First-principles data

According to r2SCAN, monoclinic In3TlBa4Sb4 (Cm) has a bulk modulus of 31 GPa.

According to HSE06, Pt2CdGa2 (P-3m1) has a bulk modulus of 135 GPa.

According to LDA, rhombohedral Pb2Sb2STe4 (R3m) has a bulk modulus of 40 GPa.

At the HSE06 level, tetragonal NiPtCaSi2 (I-4m2) shows a bulk modulus of 118 GPa.

According to PBEsol, rhombohedral ZnMg3Ba2 (R-3m) has a bulk modulus of 25 GPa.

At the MACE-MPA-0 (machine-learned potential) level, hexagonal AlNiAgHf (P63mc) shows a bulk modulus of 129 GPa.

At the BEEF-vdW level, RbKAuBi (P21/m) shows a bulk modulus of 13 GPa.

At the HSE06 level, cubic PdNi3Si8 (Pm-3m) shows a bulk modulus of 150 GPa.

At the PBEsol level, orthorhombic Si2CSn (Fmm2) shows a bulk modulus of 92 GPa.

According to PBEsol, orthorhombic AgPtTi4 (Cmmm) has a bulk modulus of 153 GPa.

According to PBEsol, Nb4AlSiN2 (P-6m2) has a bulk modulus of 214 GPa.

According to MACE-MPA-0 (machine-learned potential), cubic CsPN2 (Fd-3m) has a bulk modulus of 140 GPa.

At the MACE-MPA-0 (machine-learned potential) level, tetragonal ScYSi (P4/nmm) shows a bulk modulus of 68 GPa.

At the PET-OMAD-S (machine-learned potential) level, orthorhombic GaSc2YN4 (Pmmm) shows a bulk modulus of 191 GPa.

According to PBEsol, Sr2SnF8 (C2/m) has a bulk modulus of 57 GPa.

At the rVV10 level, monoclinic Sn2HfSe6 (C2/m) shows a bulk modulus of 35 GPa.

At the PBEsol level, rhombohedral Mg3HgS3Se (R3m) shows a bulk modulus of 55 GPa.

At the PBEsol level, monoclinic Ga2CuAuTe3Se (Cm) shows a bulk modulus of 58 GPa.

At the PBEsol level, cubic Bi4PtPd3Sc4 (P-43m) shows a bulk modulus of 100 GPa.

According to PBEsol, rhombohedral TiLa2CaO6 (R3) has a bulk modulus of 111 GPa.

At the PBEsol level, hexagonal Al2Rh3Ba (P6/mmm) shows a bulk modulus of 124 GPa.

According to PBEsol, rhombohedral In7As6Sb (R3m) has a bulk modulus of 53 GPa.

At the PBEsol level, monoclinic GaIn2Cd3P3Se3 (Cm) shows a bulk modulus of 61 GPa.

According to PET-OMat-S (machine-learned potential), trigonal Ni9Pt2Mn (P-3m1) has a bulk modulus of 195 GPa.